r2SCAN predicts that La at the Ca position in hexagonal CaFCl (space group P6_3/mmc, no. 194) (1/8 substitution) (remark: doubtful) has a lattice constant c of 8.253 Å, a mean distance from the doped site to its 3 nearest neighbours of 2.403 Å and a change in volume per atom of 2.271 %.

HSE06 predicts that C at the N position (site 4 of 4) in monoclinic In3Al2GaN6 (space group Cm, no. 8) (1/24 substitution) has a calculated widest gap near the Fermi level of 0.518 eV, a calculated gap between filled and empty levels of 0.496 eV, a net spin moment of the cell of 1 μB and a largest spin moment on one atom of 0.329 μB.

PBEsol gives monoclinic Ti4N4SO (space group Cm, no. 8) a mean distance from O to its 2 nearest neighbours of 1.815 Å and a mean distance from S to its 2 nearest neighbours of 2.277 Å.

PBE gives the NiAs-type magnesium telluride(10-10) surface (film 18.1 angstroms in thickness) (remark: doubtful: it includes the strain energy of another functional's geometry) a surface energy of 0.40 J/m2.

PBE gives Cu at the Ni position (next to 4 Fe, 4 Ni and 4 Pt) in tetragonal Fe2Pt3Ni3 (space group P4mm, no. 99) (8.33% Cu-doped) a lattice constant a of 3.805 Å, a lattice constant c of 7.293 Å, a mean distance from the doped site to its 12 nearest neighbours of 2.635 Å and a change in volume per atom of 0.300 %.

PBEsol predicts that the (010) surface of InAlN2 (space group Cm) (5.0 Å film) has an ionization energy of 5.27 eV.

PET-OMat-S+D3(BJ) (machine-learned potential) predicts that Ta at the Mo position in 2H-molybdenum disulfide (space group P6_3/mmc, no. 194) (1/8 substitution) has a substitution energy of -0.52 eV.

PET-OMAD-S (machine-learned potential) predicts that the (010) surface of GaAl3PAs3 (space group Cm) (6.0 Å film) has a surface energy of 0.83 J/m2.

RPBE gives the β-cobalt aluminide(110) surface (film 22.2 angstroms in thickness) (remark: doubtful: it includes the strain energy of another functional's geometry) a surface energy of 1.94 J/m2.

LDA predicts that the hcp yttrium(10-10) surface (space group P6_3/mmc, no. 194) (film 9.3 angstroms in thickness) (remark: doubtful: it includes the strain energy of another functional's geometry) has a surface energy of 1.09 J/m2.

PBEsol gives the (11-20) surface of MgInAlO4 (space group R3m) (8.2 Å film) an ionization energy of 5.77 eV.

PBEsol gives a neutral Sc vacancy (site 1 of 2) in Y2Sc3InN6 (space group C2/m) (24-atom cell) (remark: doubtful) a net spin moment of the cell of 0.369 μB and a largest spin moment on one atom of 0.115 μB.